Simulation summary

a free-standing (101) film of 3 cation layers cut from polar orthorhombic (Pca21) Hf0.5Zr0.5O2, polar axis c, Hf and Zr in alternate planes, bare, faces named by its polarization as cut | r2SCAN+rVV10 (remark: not checked against measurements; the film left that phase as it relaxed, and what it became depends on the search) | mean cation Bader charge in cation layer 1 (counted from the polarization's positive face) 2.57 e | mean cation Bader charge in cation layer 2 (counted from the polarization's positive face) 2.63 e | mean cation Bader charge in cation layer 3 (counted from the polarization's positive face) 2.58 e
a free-standing (110) film of 8 cation layers cut from cubic (fluorite, Fm-3m) CeO2, with 1 H2O taken up on each face per 42 Å² cell | r2SCAN+rVV10 (remark: not checked against measurements; sensitive to the arrangement of H) | mean cation Bader charge in cation layer 1 (counted from the face with the higher vacuum level) 2.37 e | mean cation Bader charge in cation layer 2 (counted from the face with the higher vacuum level) 2.38 e | mean cation Bader charge in cation layer 3 (counted from the face with the higher vacuum level) 2.38 e | mean cation Bader charge in cation layer 4 (counted from the face with the higher vacuum level) 2.38 e | mean cation Bader charge in cation layer 5 (counted from the face with the higher vacuum level) 2.38 e | mean cation Bader charge in cation layer 6 (counted from the face with the higher vacuum level) 2.38 e
unsupported monoclinic θ-Al2O3(100) film (C2/m, 5 cation layers), indexed on a 11.8 × 2.9 × 5.6 Å cell, bare | r2SCAN+rVV10 (remark: not checked against measurements) | mean cation Bader charge in cation layer 1 (counted from the face with the higher vacuum level) 2.49 e | mean cation Bader charge in cation layer 2 (counted from the face with the higher vacuum level) 2.50 e | mean cation Bader charge in cation layer 3 (counted from the face with the higher vacuum level) 2.50 e | mean cation Bader charge in cation layer 4 (counted from the face with the higher vacuum level) 2.51 e | mean cation Bader charge in cation layer 5 (counted from the face with the higher vacuum level) 2.50 e
free-standing (101) slab of polar orthorhombic (Pca21) HfO2 with 8 cation layers, polar axis c, with 5 H2O taken up on each face per 36 Å² cell | r2SCAN+rVV10 (remark: not checked against measurements; it may have no barrier to the lower form; only metastable) | mean cation Bader charge in cation layer 1 (counted from the polarization's positive face) 2.68 e | mean cation Bader charge in cation layer 2 (counted from the polarization's positive face) 2.66 e | mean cation Bader charge in cation layer 3 (counted from the polarization's positive face) 2.66 e | mean cation Bader charge in cation layer 4 (counted from the polarization's positive face) 2.66 e | mean cation Bader charge in cation layer 5 (counted from the polarization's positive face) 2.67 e | mean cation Bader charge in cation layer 6 (counted from the polarization's positive face) 2.66 e
cubic MgO (100) slab model (rock salt, Fm-3m, 12 cation layers, no substrate), bare | r2SCAN+rVV10 (remark: not checked against measurements) | mean cation Bader charge in cation layer 1 (counted from the surface, mean of both faces) 1.68 e | mean cation Bader charge in cation layer 2 (counted from the surface, mean of both faces) 1.67 e | mean cation Bader charge in cation layer 3 (counted from the surface, mean of both faces) 1.67 e | mean cation Bader charge in cation layer 4 (counted from the surface, mean of both faces) 1.67 e | mean cation Bader charge in cation layer 5 (counted from the surface, mean of both faces) 1.67 e | mean cation Bader charge in cation layer 6 (counted from the surface, mean of both faces) 1.67 e
free-standing (001) slab of polar orthorhombic (Pca21) ZrO2 with 6 cation layers, polar axis c, at +1.5% biaxial strain, bare, faces named by its polarization as cut | r2SCAN+rVV10 (remark: not checked against measurements; the film left that phase as it relaxed, and what it became depends on the search) | mean cation Bader charge in cation layer 1 (counted from the polarization's positive face) 2.58 e | mean cation Bader charge in cation layer 2 (counted from the polarization's positive face) 2.66 e | mean cation Bader charge in cation layer 3 (counted from the polarization's positive face) 2.67 e | mean cation Bader charge in cation layer 4 (counted from the polarization's positive face) 2.67 e | mean cation Bader charge in cation layer 5 (counted from the polarization's positive face) 2.66 e | mean cation Bader charge in cation layer 6 (counted from the polarization's positive face) 2.58 e
free-standing rutile (P42/mnm) GeO2(110) slab with 4 cation layers, 2×1 cell, with 2 H2O taken up on each face per 36 Å² cell | r2SCAN+rVV10 (remark: not checked against measurements) | mean cation Bader charge in cation layer 1 (counted from the surface, mean of both faces) 2.57 e | mean cation Bader charge in cation layer 2 (counted from the surface, mean of both faces) 2.59 e
free-standing (100) film of 3 cation layers cut from body-centred tetragonal (P42/mnm) AlN, indexed on a 5.3 × 5.3 × 3.1 Å cell, bare | r2SCAN+rVV10 (remark: not checked against measurements) | mean cation Bader charge in cation layer 1 (counted from the surface, mean of both faces) 2.39 e | mean cation Bader charge in cation layer 2 (counted from the surface, mean of both faces) 2.42 e
free-standing rutile (P42/mnm) TiO2(101) slab with 6 cation layers, 2×1 cell, with 3 H2O taken up on each face per 50 Å² cell | r2SCAN+rVV10 (remark: not checked against measurements; sensitive to the arrangement of H) | mean cation Bader charge in cation layer 1 (counted from the face with the higher vacuum level) 2.34 e | mean cation Bader charge in cation layer 2 (counted from the face with the higher vacuum level) 2.36 e | mean cation Bader charge in cation layer 3 (counted from the face with the higher vacuum level) 2.36 e | mean cation Bader charge in cation layer 4 (counted from the face with the higher vacuum level) 2.37 e | mean cation Bader charge in cation layer 5 (counted from the face with the higher vacuum level) 2.36 e | mean cation Bader charge in cation layer 6 (counted from the face with the higher vacuum level) 2.34 e
a free-standing (100) film of 4 cation layers cut from body-centred tetragonal (P42/mnm) ZnO, indexed on a 5.5 × 5.5 × 3.3 Å cell, bare | r2SCAN+rVV10 (remark: not checked against measurements) | mean cation Bader charge in cation layer 1 (counted from the surface, mean of both faces) 1.26 e | mean cation Bader charge in cation layer 2 (counted from the surface, mean of both faces) 1.27 e
free-standing rutile (P42/mnm) SnO2(101) slab with 6 cation layers, with 1 HCl taken up on each face per 27 Å² cell | r2SCAN+rVV10 (remark: not checked against measurements) | mean cation Bader charge in cation layer 1 (counted from the surface, mean of both faces) 2.51 e | mean cation Bader charge in cation layer 2 (counted from the surface, mean of both faces) 2.60 e | mean cation Bader charge in cation layer 3 (counted from the surface, mean of both faces) 2.60 e
isolated GaN(11-20) slab of 11 cation planes built from the P6_3mc wurtzite phase, bare | r2SCAN+rVV10 (remark: not checked against measurements) | mean cation Bader charge in cation layer 1 (counted from the surface, mean of both faces) 1.52 e | mean cation Bader charge in cation layer 2 (counted from the surface, mean of both faces) 1.62 e | mean cation Bader charge in cation layer 3 (counted from the surface, mean of both faces) 1.61 e | mean cation Bader charge in cation layer 4 (counted from the surface, mean of both faces) 1.62 e | mean cation Bader charge in cation layer 5 (counted from the surface, mean of both faces) 1.62 e | mean cation Bader charge in cation layer 6 (counted from the surface, mean of both faces) 1.62 e